Simulation summary

PBE run on Al5N3P2 (R-3m) finished: DOS near E_F (about ±0.2 eV) = 0.195 states/eV per atom
r²SCAN run on TaCuAgPt (Pmmm) (remark: doubtful) finished: DOS near E_F (about ±0.2 eV) = 0.665 states/eV per atom, avg. Fermi velocity v_F = 3.825 10⁵ m/s